Computed values

•Si≡Si3 defect near the SiO2/Si(001) interface, 0.7 Å into the Si from interface 2, total charge +1, reaction: Si-H → bare Si + H in a nearby bond by r²SCAN + harmonic transition-state theory (remark: one path at one site in one model; the products have a lower arrangement; only H's modes are counted; no tunnelling; the same calculation in HSE06 missed its lab check) => k_H/k_D for the reverse reaction at 125 °C 2.2, k_H/k_D for the reverse reaction at 400 °C 1.7